Simulation summary

We ran PBEsol on HSE06 geometries on the model's only Hf atom bonded to eight O in the amorphous HfO2 in a stack of amorphous HfO2/amorphous Al2O3 heterostructure (remark: atoms' shifts narrowly missed their lab check; one small model of the interface; the frozen core made Hf's shifts 21% too large in test molecules) and found that its hafnium 4f core-level binding-energy shift (initial state) from the average over the amorphous HfO2 interior is 0.40 eV.
We ran PBEsol on r2SCAN geometries on the model's only Hf atom bonded to three O and two Ti in the monoclinic HfO2(001) in a stack of monoclinic HfO2(001) between TiN(111) electrodes (remark: atoms' shifts narrowly missed their lab check; one small model of the interface; the shift's zero is unsure by a few tenths of an eV; the frozen core made Hf's shifts 21% too large in test molecules) and found that its initial-state Hf 4f binding-energy shift (relative to the mean line 3 to 5.5 Å from the metal in the monoclinic HfO2(001)) is -0.52 eV.
We ran PBEsol on r2SCAN geometries on the model's only Hf atom bonded to six O and two Pt in the amorphous HfO2 in a stack of pair of Pt(111) electrodes separated by amorphous HfO2 (remark: atoms' shifts narrowly missed their lab check; one small model of the interface; the stack has a lower, rebuilt form; the shift's zero is unsure by a few tenths of an eV; the frozen core made Hf's shifts 21% too large in test molecules) and found that its initial-state Hf 4f binding-energy shift (relative to the mean line 3 to 5.5 Å from the metal in the amorphous HfO2) is 0.27 eV.
We ran PBEsol on HSE06+D3(BJ) geometries on the model's only Hf atom bonded to eight O in the amorphous HfO2 in a stack of a-HfO2/1L-WS2 heterostructure (remark: atoms' shifts narrowly missed their lab check; one small model of the interface; the frozen core made Hf's shifts 21% too large in test molecules) and found that its hafnium 4f core-level binding-energy shift (initial state) from the average over the amorphous HfO2 interior is 0.07 eV.